DFT results

[r²SCAN+rVV10] bare amorphous Al2O3, surface Al atom (bonded to 4 O; 2.4 Å below the adsorbate-free surface's top heavy atom) beside reacted InMe3 (split into C2H6In (on O) and CH3 (on Al)), coverage 0.90 per nm² (remark: one small patch, and a learned potential made the glass; other products may be lower): shortest bond length Al-O = 1.74 Å, longest bond length Al-O = 1.79 Å
[r²SCAN+rVV10] Pt(MeCp)Me3 on bare Ti(0001), 0.84 intact molecules per nm² (remark: partly dissociated, with a bond stretched by over 18%; the slab's magnetism is unchecked; the slab's magnetism is probably much exaggerated; at best metastable, as a reacted form is lower in r2SCAN+rVV10; some Bader basins are ill defined): net Bader charge on the adsorbate = -2.71 e
[RPBE//r²SCAN+rVV10] otherwise clean Ge(001)-2×1, reaction SH* → S* + H* (decomposition of an adsorbed fragment; the group's H moves to a surface Ge atom that is two bonds from its site, and its S atom bonds to a surface Ge atom that is bonded to its site) at the two atoms of one dimer (Ge-SH and Ge-H), 2.56 nm² cell (remark: r2SCAN+rVV10 missed its lab check on barriers; may be too high, as neighbouring dimers tilt alike at a saddle): activation barrier (largest rise from a minimum to a saddle) = 1.22 eV, reverse barrier (largest rise from a minimum to a saddle) = 1.04 eV
[r²SCAN+rVV10] low-cristobalite SiO2(101) carrying 4.9 single (Q³) SiOH groups per 100 Å², reaction O-Al(NMe2)2* + H2O → O-Al(NMe2)(OH)* + HNMe2 (co-reactant's ligand exchange; following O-H* + Al(NMe2)3 → O-Al(NMe2)2* + HNMe2; the grafted Al is bonded to one O and one OH of the surface), simulation box cross-sectional area: 1.63 nm2: highest occupied level of the slab (before the step, relative to vacuum) = -5.39 eV, lowest unoccupied level of the slab (before the step, relative to vacuum) = -1.24 eV, change in the cell's outward dipole (at the transition state, from the surface before the step) = 0.24 e Å
[DFT-r2SCAN] amorphous Ga-Zn-O with Ga:Zn = 1:2, Zn atom (bonded to 4 O; 3.38 Å from the defect) (the lower in shift of 2 such) at an O vacancy holding one H (charge +1; as H on metal; the missing O was bonded to 1 Ga and 2 Zn; nearest metals Ga at 1.8 Å, Zn at 1.9 Å, Zn at 2.4 Å, Zn at 3.3 Å and Zn at 3.4 Å) (remark: not checked against measurements; a learned potential made the glass; without the cell's charged background, about 0.2 eV higher per unit of positive charge; with the core hole its sign may differ): initial-state Zn 1s binding-energy shift (relative to its element's mean in the defect-free film) = -0.04 eV, initial-state Zn 1s binding-energy shift (relative to the same atom without the defect) = 0.11 eV
[r²SCAN+rVV10] substrate-free Hf0.5Zr0.5O2 film 6 cation layers thick, cut parallel to the (001) plane of the antipolar Pbca crystal, indexed on a 10.0 × 5.2 × 5.1 Å cell, Hf and Zr in alternate planes, bare, doped with 1 Ti for Hf per 53 Å² cell, dopants in the second cation layer (remark: not checked against measurements; includes a lasting rearrangement of the host): mean change on doping in the bond vectors of cation layer 1 (counted from the face near the dopants) = 0.37 Å, mean change on doping in the bond vectors of cation layer 2 (counted from the face near the dopants) = 0.34 Å, mean change on doping in the bond vectors of cation layer 3 (counted from the face near the dopants) = 0.17 Å, mean change on doping in the bond vectors of cation layer 4 (counted from the face near the dopants) = 0.03 Å, mean change on doping in the bond vectors of cation layer 5 (counted from the face near the dopants) = 0.01 Å, mean change on doping in the bond vectors of cation layer 6 (counted from the face near the dopants) = 0.01 Å
[r²SCAN+rVV10] otherwise clean Si(001)-(2×1) surface, band of the C-H stretch of CH bonded to three Si (one mode per cell) at the reacting site before the step Cl* + H* → HCl(g) (at the two atoms of one dimer (Si-Cl and C-H)), computational cell 2.4 nm² in area (remark: not checked against measurements): infrared intensity (per cell, field normal to the surface) = 0.1 km/mol
[DFT-r2SCAN] AlRh (Pm-3m, no. 221), bromine interstitial (Br(i)), most stable position, Br coordination: 2 Al + 4 Rh, Br precursor: HBr, by-product: H2 (remark: not checked against measurements; the small cell strains the interstitial, raising its energy): solution energy (without zero-point energy) = 10.01 eV, solution energy (with zero-point energy) = 10.03 eV
[DFT-HSE06] near-interface Si dangling bond (Si_3 back-bonds) with added SH, Si2N2O on Si(001), Si side of interface 2, d = 1.0 Å (remark: one site in one model; the site was built around H, so may be tight; a lower structure may be missing; its depth differs with its charge; not checked against measurements): passivation reaction energy (negative if exothermic) exchanging atoms with orthorhombic S8 and H2 molecules (Fermi level at mid-gap of Si) = -0.23 eV, passivation reaction energy (negative if exothermic) from H2S, releasing 1/2 H2 (Fermi level at mid-gap of Si) = 0.19 eV
[HSE06 ΔSCF on r²SCAN+rVV10 geometries] bare zinc-blende ZnS(110), surface Zn atom (bonded to 3 S, and to O of the adsorbate; 2.0 Å below the adsorbate-free surface's top heavy atom) beside reacted O3 (split into 3 × O (on S and Zn)), adsorption density 0.82 nm⁻² (remark: its lab check passed, but had no case like this; other products may be lower): core-level Zn 2p3/2 binding-energy shift (relative to the substrate's own line) = 0.11 eV
[r²SCAN with semicore states] amorphous In-Zn-O with In:Zn = 1:2, O atom (bonded to 4 In at 2.16 to 2.21 Å), melt-quench model no. 3, without defects (remark: such values missed their lab check; a learned potential made the glass; the sign means little, as η is near 1): quadrupole coupling C_Q of ¹⁷O = 1.13 MHz
[HSE06-D3(BJ)//r²SCAN+rVV10 with a ωB97M-V cluster correction] β-Si3N4(0001) (F: 6.0 nm⁻², NH: 6.0 nm⁻²), etch step (*N)SiF3 + CH3F(g) → *N(CH3) + SiF4(g) (CH3F breaking the last Si-N back bond; once the site has reacted with 2 HF), simulation box with 1.50 nm² in-plane area (remark: r2SCAN+rVV10 missed its lab check on barriers): activation barrier (from the adsorbed state) = 3.40 eV, transition-state energy (relative to the separated reactants) = 3.04 eV, reverse barrier (from the adsorbed products) = 4.07 eV, overall barrier (largest rise from any state to a later one, desorption included) = 3.40 eV
[RPBE//rev-vdW-DF2] atomic Cl adsorbed on Ru/Si-terminated CsCl-type RuSi(110) precovered with 6.2 P per nm², 0.97 nm² cell (remark: the same calculation in rev-vdW-DF2 missed its lab check on clean surfaces; the surface itself rearranges): adsorption energy (negative if bound) = -2.44 eV, change in adsorption energy from the clean surface (positive if weaker) = 0.08 eV
[r²SCAN on HSE06 geometries] zircon-type HfSiO4, phosphorus-on-silicon substitution neighboring a boron-on-silicon substitution (P(Si)–B(Si)), charge -1, spin 1/2, about C1 symmetry, nucleus: Hf with 8 O at 2.11 to 2.27 Å, 3.48 Å from the atom with the most spin (remark: this charge is never the stable one): net spin on the atom (in its Voronoi cell) = 0.009 electrons
[DFT-HSE06] 4H-SiC (P63mc, no. 186), hydrogen interstitial neighboring an oxygen-on-carbon substitution (H(i)–O(C)), C k-site, spin moment 0 μB at q = +1, 1 μB at q = 0, not the ground-state structure at q = +1 but a metastable one (remark: such values missed their lab check): relaxation energy (charge +1, from the geometry of charge 0) = 0.45 eV, Huang Rhys factor (charge +1, from the geometry of charge 0) = 11, effective phonon energy (charge +1, along the +1/0 configuration coordinate) = 37 meV, effective phonon energy (charge 0, along the +1/0 configuration coordinate) = 41 meV, emission width at 0 K (hole capture at charge 0) = 0.36 eV
[HSE06 ΔSCF on r²SCAN+rVV10 geometries] GaN(0001) with three OH and one H2O per four outermost Ga atoms, one on each, In atom (in C2H6In; bonded to 2 C, and to 2 O of the surface) of the adsorbed product of the step O-H* + InMe3 → O-InMe2* + CH4, adsorption density 0.95 nm⁻² (remark: its lab check passed, but had no case like this; the slab has an unscreened polarization field; the surface is metastable, as it has a lower form; the slab's own field lowers the top's lines by roughly 0.2 eV against the substrate's; its calibration, in a metal, may not carry over; the product may have lower forms): core-level In 3d5/2 binding energy (from the vacuum level of the adsorbate-free surface, calibrated to one measured line) = 449.64 eV
[DFT (LDA)] tetragonal (P42/nmc) phase of Hf0.25Zr0.75O2 doped with La on 12.5% of cation sites, with 3.12% of the O sites vacant for charge compensation, unstressed, disorder represented by a single Zr21Hf7La4O62 quasirandom cell (remark: the same calculation in r2SCAN+rVV10 missed its lab check; the tetragonal cell is distorted, and is tetragonal only on average): mean static permittivity (at fixed strain) = 32.9, lowest principal static permittivity (at fixed strain) = 29.6, middle principal static permittivity (at fixed strain) = 31.9, highest principal static permittivity (at fixed strain) = 37.3
[DFT-HSE06] m-ZrO2, ruthenium-on-zirconium substitution (Ru(Zr)), charge -3, spin 1/2, about C1 symmetry, nucleus: Zr with 7 O at 2.01 to 2.30 Å and 1 Ru at 2.79 Å, 2.79 Å from the atom with the most spin (remark: this charge is never the stable one): net spin on the atom (in its Voronoi cell) = -0.022 electrons, net s spin on the atom (in its PAW sphere) = -0.002 electrons, net d spin on the atom (in its PAW sphere) = -0.015 electrons
[DFT-HSE06] Al3InP4 (P-43m, no. 215), tungsten interstitial (W(i)), chemically ordered alloy, elemental reservoirs (Δμi = 0 for all species) (remark: a lower state may be missing; a hybrid suits this metal reservoir poorly; not checked against measurements): formation energy with Fermi level in mid gap = 4.34 eV, most stable charge with Fermi level in mid gap = 1 e, formation energy with Fermi level at valence band top (charge +3) = 2.15 eV, formation energy with Fermi level at valence band top (charge +2) = 2.37 eV, formation energy with Fermi level at valence band top (charge +1) = 3.14 eV, formation energy with Fermi level at valence band top (charge 0) = 4.47 eV
[r²SCAN+rVV10] polar Pca2_1 Hf0.5Zr0.5O2(111) slab between the (0001) faces of two ruthenium electrodes shorted together, 6 cation planes thick, ordered alloy, hcp Ru strained to fit the film, abrupt single-domain model, polarization counted from cubic fluorite, with Sr in place of all the outermost cations and 1 O removed for each outermost cation at its top interface, polarized away from the top interface, polarity named as it started, planes counted from the interface that the polarization points away from (remark: not checked against measurements; the film didn't stay uniform, so its phase and any polarization are only the starting ones): out-of-plane polar cation-anion offset in cation plane 2 = 0.22 Å, out-of-plane polar cation-anion offset in cation plane 3 = 0.12 Å, out-of-plane polar cation-anion offset in cation plane 4 = 0.15 Å, out-of-plane polar cation-anion offset in cation plane 5 = 0.14 Å, out-of-plane polar cation-anion offset in cation plane 6 = 0.18 Å
[harmonic transition-state theory on RPBE//rev-vdW-DF2] the reaction SiI2N(CH3)2* → SiIN(CH3)2* + I* on Mo/Si-terminated tetragonal MoSi2(110) (remark: an adsorbate has partly split; no saddle was found on the path): log10 of the forward rate constant in s⁻¹ (200 °C) = 9.6, log10 of the forward rate constant in s⁻¹ (300 °C) = 10.0, log10 of the forward rate constant in s⁻¹ (400 °C) = 10.3, log10 of the backward rate constant in s⁻¹ (300 °C, per site at unit coverages) = 13.1
[HSE06 band edges on the r²SCAN+rVV10 line-up] short-circuited TiN(111)/Pca2_1-HfO2(001)/TiN(111) heterostructure with each electrode terminated by its Ti plane, 8 cation planes thick, rock-salt TiN strained to fit the film, abrupt single-domain model, polarization counted from cubic fluorite, with 1/2 O removed and 1/2 N added for each outermost cation at its top interface, polarized toward the top interface (remark: this method missed its lab check; a band edge is near the Fermi level in r2SCAN+rVV10, so carriers may spill into the film; electrons in the film probably pin an interface's barrier): electron barrier (interface that the polarization points away from) = 1.46 eV, electron barrier (interface that the polarization points toward) = 0.68 eV, hole barrier (interface that the polarization points away from) = 4.64 eV, hole barrier (interface that the polarization points toward) = 5.42 eV
[HISS] near-interfacial O_i defect in an a-HfO2/a-InGaZnO4 stack, 5.9 Å into the amorphous InGaZnO4 from interface 2, bonded to 1 In + 1 O + 1 Zn at charge 0, bonded to 1 Ga + 1 In + 1 Zn at charge -2, Fermi level at the VBM of amorphous InGaZnO4, against O2 molecules (remark: one site in one model; not checked against measurements): formation energy (charge 0) = 0.54 eV
[LC-ωPBE-D3(BJ)/SMD//B3LYP-D4 with no outer waters] the aqueous conversion of [RuO2(C6H6O7)(H2O)] (trigonal bipyramidal, triplet, ligand bound by 1 alcohol O and 1 carboxyl O, protonated at carboxyl O ×2) to [RuO2(C6H6O7)(H2O)2] (octahedral, triplet, ligand bound by 1 alcohol O and 1 carboxyl O, protonated at carboxyl O ×2), balanced by liquid water; ligand, in any protonation state: citrate (remark: not checked against measurements): standard Gibbs energy change at 25 °C = 34.3 kJ/mol